ordered Hf0.5Zr0.5O2 [P21], Sr_Hf center, chemically ordered alloy | r2SCAN | strontium Bader net charge at a total defect charge of 0: 1.61 e | strontium Bader net charge at a total defect charge of -2: 1.58 e